Computed values

rhombohedral La2FeZnO6 in R-3 by PBEsol => net magnetic moment μ 0.20 μ_B/atom